Calculated properties

At the AM05 level, the neutral Pt self-interstitial in tetragonal PtAu2 (I4/mmm) (Au-rich limit, 27-atom supercell) (remark: doubtful: it includes the strain energy of another functional's geometry) shows a formation energy of 5.15 eV.
At the r2SCAN+rVV10 level, neutral Al on the Ru site (next to 9 Al, 4 Cu and 1 Ru) in orthorhombic Ru3CuAl6 (Amm2) (30-atom supercell, elemental reference states) shows a formation energy of 1.64 eV.
At the LDA level, a neutral Pu vacancy (next to 6 S) in Pu4SeS3 (Pm-3m) (32-atom cell, from the pure elements) (remark: doubtful: it includes the strain energy of another functional's geometry) shows a formation energy of 2.69 eV.
At the GGA-PBEsol level, a neutral Ge-on-Ni antisite (11-fold site) in HfNi3Ge2 (P63/mmc) (36-atom cell, from the pure elements) shows a formation energy of 1.66 eV.
At the PET-MAD-S 1.6 (machine-learned potential) level, the neutral Ca self-interstitial in tetragonal Ca8BiSb5 (I-4) (28-atom supercell, elemental reference states) shows a formation energy of 0.14 eV.
According to HSE, the neutral Zr vacancy in monoclinic Zr2Ta2WC5 (C2/m) (30-atom supercell, elemental reference states) (remark: doubtful: it includes the strain energy of another functional's geometry) has a formation energy of 6.03 eV.
According to PET-OMat-S (machine-learned potential), neutral Ir on the Ge site (site 1 of 2) in tetragonal SrLaIr4Ge4 (P4/mmm) (30-atom supercell, elemental reference states) has a formation energy of 0.95 eV.
According to TM, the neutral S vacancy (5-fold site) in monoclinic RbLiCdS2 (C2/m) (30-atom supercell, elemental reference states) (remark: doubtful: it includes the strain energy of another functional's geometry) has a formation energy of 3.08 eV.
At the r²SCAN level, neutral Ti on the P site in tetragonal ScTiP (P4/nmm) (48-atom supercell, elemental reference states) shows a formation energy of 5.88 eV.
At the GGA-PBEsol level, a neutral N vacancy in Ca6Mg2N (Fm-3m) (36-atom cell, from the pure elements) shows a formation energy of 2.91 eV.
According to PET-OMat-S (machine-learned potential), neutral Al on the Ag site (site 3 of 3) in tetragonal Ag5Al (P4/mmm) (Ag-rich limit, 24-atom supercell) has a formation energy of -0.02 eV.
At the LDA level, neutral Ge on the S site in tetragonal Ni5GeS2 (I4/mmm) (32-atom supercell, elemental reference states) (remark: doubtful: it includes the strain energy of another functional's geometry) shows a formation energy of 1.41 eV.
According to r2SCAN+SOC, a neutral Rh vacancy in Hf3Rh2NiInAl2 (Cm) (27-atom cell, from the pure elements) (remark: doubtful: it includes the strain energy of another functional's geometry) has a formation energy of 3.20 eV.
At the PET-OMat-S (machine-learned potential) level, the neutral P vacancy (site 2 of 4) in rhombohedral InGaPAs (R3m) (48-atom supercell, elemental reference states) shows a formation energy of 1.95 eV.
According to PET-OMAD-S (machine-learned potential), neutral Mo on the Te site (3-fold site) in monoclinic MoSn3S4Te4 (Cm) (24-atom supercell, elemental reference states) has a formation energy of 1.97 eV.
According to MS-B86bl, a neutral Sr interstitial in SrScSb (P4/nmm) (24-atom cell, from the pure elements) (remark: doubtful: it includes the strain energy of another functional's geometry) has a formation energy of 3.58 eV.